{"compound": "zinc-blende gallium(III) arsenide", "space_group": "F-43m", "system": "B–vacancy pair moving on the Ga sublattice, path: the lowest for long-range travel, charge -3", "method": "GGA-PBEsol", "remark": "the same calculation in r2SCAN missed its lab check", "lowest eigenvalue of the saddle-point elastic dipole tensor relative to the orientation-averaged ground state (positive for lattice expansion) [eV]": 1.7, "second-largest eigenvalue of the migration dipole tensor P_sad − ⟨Pgs⟩, ground state averaged over its orientations, positive sign for dilation [eV]": 2.3, "max. principal value of the migration dipole tensor, transition state minus orientational average of the ground state (> 0 for expansion) [eV]": 9.1}
{"compound": "B4 zinc(II) oxide", "system": "Ga–vacancy pair moving on the Zn sublattice, path: the lowest for long-range travel within one plane, charge -1", "method": "r²SCAN", "remark": "a rival form or path lies close; not checked against measurements", "lowest eigenvalue of the saddle-point elastic dipole tensor relative to the orientation-averaged ground state (positive for lattice expansion) [eV]": -10.9, "second-largest eigenvalue of the migration dipole tensor P_sad − ⟨Pgs⟩, ground state averaged over its orientations, positive sign for dilation [eV]": -4.5, "max. principal value of the migration dipole tensor, transition state minus orientational average of the ground state (> 0 for expansion) [eV]": -1.0}
{"compound": "cubic indium(III) oxide", "system": "diffusion of interstitial La, path: the lowest for long-range travel, charge +3", "method": "GGA-PBEsol", "remark": "not checked against measurements", "lowest eigenvalue of the saddle-point elastic dipole tensor relative to the orientation-averaged ground state (positive for lattice expansion) [eV]": 2.8, "second-largest eigenvalue of the migration dipole tensor P_sad − ⟨Pgs⟩, ground state averaged over its orientations, positive sign for dilation [eV]": 12.3, "max. principal value of the migration dipole tensor, transition state minus orientational average of the ground state (> 0 for expansion) [eV]": 15.2}
{"compound": "monoclinic zirconium dioxide", "space_group": "P21/c", "system": "Si–vacancy pair moving on the Zr sublattice, path: the lowest for long-range travel within one plane, charge -4", "method": "r²SCAN", "remark": "a rival form or path lies close; not checked against measurements", "lowest eigenvalue of the saddle-point elastic dipole tensor relative to the orientation-averaged ground state (positive for lattice expansion) [eV]": -30.3, "second-largest eigenvalue of the migration dipole tensor P_sad − ⟨Pgs⟩, ground state averaged over its orientations, positive sign for dilation [eV]": -17.9, "max. principal value of the migration dipole tensor, transition state minus orientational average of the ground state (> 0 for expansion) [eV]": -0.5}
{"compound": "fcc copper", "system": "diffusion of interstitial H, path: the lowest for long-range travel", "method": "RPBE", "remark": "the same calculation in PBEsol missed its lab check", "lowest eigenvalue of the saddle-point elastic dipole tensor relative to the orientation-averaged ground state (positive for lattice expansion) [eV]": 0.0, "second-largest eigenvalue of the migration dipole tensor P_sad − ⟨Pgs⟩, ground state averaged over its orientations, positive sign for dilation [eV]": 1.8, "max. principal value of the migration dipole tensor, transition state minus orientational average of the ground state (> 0 for expansion) [eV]": 1.8}
{"compound": "fcc iridium", "system": "Ge–vacancy pair moving on the Ir sublattice, path: the lowest for long-range travel", "method": "r²SCAN", "remark": "the same calculation in PBEsol missed its lab check", "lowest eigenvalue of the saddle-point elastic dipole tensor relative to the orientation-averaged ground state (positive for lattice expansion) [eV]": 0.9, "second-largest eigenvalue of the migration dipole tensor P_sad − ⟨Pgs⟩, ground state averaged over its orientations, positive sign for dilation [eV]": 3.4, "max. principal value of the migration dipole tensor, transition state minus orientational average of the ground state (> 0 for expansion) [eV]": 15.4}
{"compound": "anatase titania", "system": "diffusion of interstitial Mg, path: the lowest for long-range travel, charge +2", "method": "HSE", "remark": "not checked against measurements", "lowest eigenvalue of the saddle-point elastic dipole tensor relative to the orientation-averaged ground state (positive for lattice expansion) [eV]": -7.6, "second-largest eigenvalue of the migration dipole tensor P_sad − ⟨Pgs⟩, ground state averaged over its orientations, positive sign for dilation [eV]": 3.9, "max. principal value of the migration dipole tensor, transition state minus orientational average of the ground state (> 0 for expansion) [eV]": 7.4}
{"compound": "face-centered cubic aluminum", "system": "Ta–vacancy pair moving on the Al sublattice, path: the lowest for long-range travel", "method": "r²SCAN", "remark": "the same calculation in PBEsol missed its lab check", "lowest eigenvalue of the saddle-point elastic dipole tensor relative to the orientation-averaged ground state (positive for lattice expansion) [eV]": -5.2, "second-largest eigenvalue of the migration dipole tensor P_sad − ⟨Pgs⟩, ground state averaged over its orientations, positive sign for dilation [eV]": -2.2, "max. principal value of the migration dipole tensor, transition state minus orientational average of the ground state (> 0 for expansion) [eV]": 6.8}
{"compound": "theta-aluminum oxide", "system": "diffusion of interstitial Mg, path: the lowest for long-range travel along one line, charge +2", "method": "r²SCAN", "remark": "a rival form or path lies close; not checked against measurements", "lowest eigenvalue of the saddle-point elastic dipole tensor relative to the orientation-averaged ground state (positive for lattice expansion) [eV]": -2.3, "second-largest eigenvalue of the migration dipole tensor P_sad − ⟨Pgs⟩, ground state averaged over its orientations, positive sign for dilation [eV]": 2.1, "max. principal value of the migration dipole tensor, transition state minus orientational average of the ground state (> 0 for expansion) [eV]": 5.4}
{"compound": "4H-silicon carbide", "space_group": "P63mc", "system": "diffusion of interstitial Au, path: the lowest for long-range travel within one plane, charge -1", "method": "HSE", "remark": "a rival form or path lies close; not checked against measurements", "lowest eigenvalue of the saddle-point elastic dipole tensor relative to the orientation-averaged ground state (positive for lattice expansion) [eV]": -5.4, "second-largest eigenvalue of the migration dipole tensor P_sad − ⟨Pgs⟩, ground state averaged over its orientations, positive sign for dilation [eV]": 4.5, "max. principal value of the migration dipole tensor, transition state minus orientational average of the ground state (> 0 for expansion) [eV]": 17.8}
{"compound": "HfSiO4", "space_group": "I41/amd", "system": "Mg migration by the interstitial mechanism, path: the lowest for long-range travel along one line, charge +2", "method": "GGA-PBEsol", "remark": "not checked against measurements", "lowest eigenvalue of the saddle-point elastic dipole tensor relative to the orientation-averaged ground state (positive for lattice expansion) [eV]": -1.2, "second-largest eigenvalue of the migration dipole tensor P_sad − ⟨Pgs⟩, ground state averaged over its orientations, positive sign for dilation [eV]": 2.3, "max. principal value of the migration dipole tensor, transition state minus orientational average of the ground state (> 0 for expansion) [eV]": 3.6}
{"compound": "wurtzite gallium(III) nitride", "space_group": "P63mc", "system": "diffusion of interstitial Ni, path: the lowest for long-range travel within one plane, charge 0", "method": "GGA-PBEsol", "remark": "not checked against measurements", "lowest eigenvalue of the saddle-point elastic dipole tensor relative to the orientation-averaged ground state (positive for lattice expansion) [eV]": -2.8, "second-largest eigenvalue of the migration dipole tensor P_sad − ⟨Pgs⟩, ground state averaged over its orientations, positive sign for dilation [eV]": 1.2, "max. principal value of the migration dipole tensor, transition state minus orientational average of the ground state (> 0 for expansion) [eV]": 4.7}
{"compound": "ordered Hf0.5Zr0.5O2", "space_group": "Pc", "system": "diffusion of interstitial Ge, an ordered alloy, path: the lowest for long-range travel along one line, charge 0", "method": "HSE", "remark": "a rival form or path lies close; not checked against measurements", "lowest eigenvalue of the saddle-point elastic dipole tensor relative to the orientation-averaged ground state (positive for lattice expansion) [eV]": -16.3, "second-largest eigenvalue of the migration dipole tensor P_sad − ⟨Pgs⟩, ground state averaged over its orientations, positive sign for dilation [eV]": 7.5, "max. principal value of the migration dipole tensor, transition state minus orientational average of the ground state (> 0 for expansion) [eV]": 22.7}
{"compound": "w-aluminum nitride", "system": "Y–vacancy pair moving on the Al sublattice, path: the lowest for long-range travel within one plane, charge -3", "method": "HSE", "remark": "a rival form or path lies close; not checked against measurements", "lowest eigenvalue of the saddle-point elastic dipole tensor relative to the orientation-averaged ground state (positive for lattice expansion) [eV]": -15.5, "second-largest eigenvalue of the migration dipole tensor P_sad − ⟨Pgs⟩, ground state averaged over its orientations, positive sign for dilation [eV]": 0.8, "max. principal value of the migration dipole tensor, transition state minus orientational average of the ground state (> 0 for expansion) [eV]": 11.6}
{"compound": "C54 titanium disilicide", "system": "diffusion of interstitial O, path: the lowest for long-range travel along one line", "method": "GGA-PBEsol", "remark": "a rival form or path lies close; not checked against measurements", "lowest eigenvalue of the saddle-point elastic dipole tensor relative to the orientation-averaged ground state (positive for lattice expansion) [eV]": -10.1, "second-largest eigenvalue of the migration dipole tensor P_sad − ⟨Pgs⟩, ground state averaged over its orientations, positive sign for dilation [eV]": 1.7, "max. principal value of the migration dipole tensor, transition state minus orientational average of the ground state (> 0 for expansion) [eV]": 10.4}
{"compound": "α-quartz silicon dioxide", "space_group": "P3221", "system": "diffusion of interstitial Zn, path: the lowest for long-range travel along one line, charge 0", "method": "r²SCAN", "remark": "a rival form or path lies close; not checked against measurements", "lowest eigenvalue of the saddle-point elastic dipole tensor relative to the orientation-averaged ground state (positive for lattice expansion) [eV]": -2.0, "second-largest eigenvalue of the migration dipole tensor P_sad − ⟨Pgs⟩, ground state averaged over its orientations, positive sign for dilation [eV]": 1.7, "max. principal value of the migration dipole tensor, transition state minus orientational average of the ground state (> 0 for expansion) [eV]": 5.1}